First-principles data

We ran optB88-vdW//rev-vdW-DF2 on splitting of surface-bound AlH2(acac) into AlH2* and acac* at Ru(0001) (acac: acetylacetonate) (remark: the same calculation in rev-vdW-DF2 missed its lab check) and found that its activation energy from the adsorbed reactant is 1.86 eV and its apparent activation energy relative to the gas-phase reactant is -1.47 eV.